crystal & space group & system & theory & remark & formation energy from the elements [eV/atom] & observed \\
\hline
ordered Hf$_{0.5}$Zr$_{0.5}$Cl$_{4}$ & P2 & - & PBE+D3(BJ) & - & -1.94 & - \\
HfTiN & Cmmm & - & DFT-PBEsol & - & -1.40 & - \\
theta-Al$_{2}$O$_{3}$ & - & - & DFT-r2SCAN & doubtful: it includes the strain energy of another functional's geometry & -3.35 & Al2O3 (phase not stated): formation enthalpy = -1670 kJ/mol (298 K) \\
HfZrSi2Se2 & Imma & - & DFT-PBE & doubtful: it includes the strain energy of another functional's geometry & -1.07 & - \\
Pt$_{12}$PdAu$_{2}$ & C2/m & - & SevenNet-l3i5 (machine-learned potential) & - & 0.00 & - \\
BiGaS3 & - & sheet & DFT-r2SCAN & doubtful: it includes the strain energy of another functional's geometry & -0.49 & - \\
ScMgAlO4 & Imma & - & DFT (LDA) & - & -3.50 & - \\
Sc2HfZrCo4In2 & Amm2 & - & MACE-MPA-0 (machine-learned potential) & - & -0.34 & - \\
CaPbTi2O6 & Pmm2 & - & SevenNet-0+D3(BJ) (machine-learned potential) & - & -2.82 & - \\
NbWC & P3m1 & - & DFT (LDA) & doubtful: it includes the strain energy of another functional's geometry & -0.36 & - \\
Pt$_{3}$Ge$_{2}$ & Cmcm & - & RPBE & doubtful: it includes the strain energy of another functional's geometry & -0.41 & - \\
ordered CdS0.25Se0.25Te0.5 & Pmm2, #25 & - & DFT-PBEsol & - & -0.47 & - \\